First-principles data

| Formula | Space group | System | Functional | Remark | Defect formation energy [eV] |
|---|---|---|---|---|---|
| AsCu$_2$Mn$_2$Sb | P4mm, No. 99 | neutral vacancy on the manganese sublattice (V$_{\mathrm{Mn}}$) (next to 1 As, 4 Cu and 4 Sb), 24-atom cell, chemical potentials of the pure elements | MACE-MPA-0 (machine-learned potential) | not the ground state | -0.59 |